[rev-vdW-DF2] CH at an selenium site in freestanding monolayer 2H-WSe₂ (remark: depends on the cell's size; a lower bound, as the guest's own compounds aren't counted; not checked against measurements): neutral-defect formation energy (tungsten-rich, C from graphite, H from gaseous H₂) = 1.19 eV, neutral-defect formation energy (selenium-rich, C from graphite, H from gaseous H₂) = 1.93 eV
[r²SCAN+rVV10] Re on Mo's site beside an adatom of H in free-standing monolayer 2H-MoS2 (remark: not checked against measurements): formation energy when neutral (from hcp Re, H2 gas and bcc Mo) = 2.74 eV
[r²SCAN+rVV10] F adatom on a freestanding 2H-WS₂ monolayer (remark: not checked against measurements): formation energy of the neutral defect relative to gas-phase F₂ = -0.46 eV
[r²SCAN+rVV10] Ta_Mo–V_Se complex in free-standing monolayer 2H-MoSe₂ (remark: a lower bound, as the guest's own compounds aren't counted; not checked against measurements): neutral defect formation energy (Mo-rich, Ta from bcc Ta) = 1.46 eV, neutral defect formation energy (Se-rich, Ta from bcc Ta) = 0.44 eV
[rev-vdW-DF2] Cr on Mo's site in free-standing monolayer 2H-MoTe2 (remark: its spin or shape changed in this method; a lower bound, as the guest's own compounds aren't counted; not checked against measurements): neutral defect formation energy (Mo-rich, Cr from bcc Cr) = 0.65 eV, neutral defect formation energy (Te-rich, Cr from bcc Cr) = 0.12 eV